First-principles data

C$_{12}$H$_{14}$O$_2$ in P-1, #2; r²SCAN+rVV10; elastic constant (C11): 16.4 GPa; elastic constant (C12): 8.6 GPa; elastic constant (C13): 12.8 GPa; elastic constant (C22): 21.3 GPa; elastic constant (C23): 11.4 GPa; elastic constant (C33): 30.4 GPa
Mg$_3$IrGa in Pmmn, #59; r2SCAN; colour CIELAB (L*): 80; colour CIELAB (a*): -5; colour CIELAB (b*): 0.00; colour CIELAB (C*): 5
CaNi2Fe(PO4)3 in Imma; r²SCAN+U; electron effective mass: 41.00 m_e
MoCoP in P-62m, #189; r2SCAN; site moments (Co): 0.23 μB
TlCmS$_2$ in R-3m, #166; r²SCAN+rVV10 shifted to the HSE06 gap; refractive index at 589 nm (across c): 2.87; refractive index at 589 nm (along c): 2.85
calcium copper oxychloride in I4/mmm, #139; r2SCAN; bulk over shear modulus: 1.54; longitudinal sound speed: 5.41 km/s; transverse sound speed: 3.19 km/s; mean sound speed: 3.54 km/s; Debye temperature: 417 K; minimum lattice thermal conductivity: 1.0 W/(m K)
Fe$_2$Ir$_3$Zn in P4/mmm, #123; r2SCAN; elastic constant (C11): 329 GPa; elastic constant (C12): 214 GPa; elastic constant (C13): 194 GPa; elastic constant (C33): 332 GPa; elastic constant (C44): 143 GPa; elastic constant (C66): 151 GPa
LaGa3 in P63/mmc; r2SCAN; formation energy: -0.66 eV/atom